First-principles data

Crystal	Space group	Method	Remark	Mixing enthalpy with respect to Amm2 Cu₂HgSnSe₄ and Amm2 Cu₂HgPbSe₄ [meV/atom]
orthorhombic Cu₄Hg₂SnPbSe₈	Imm2, No. 44	optB88-vdW	doubtful: it includes the strain energy of another functional's geometry	-2.095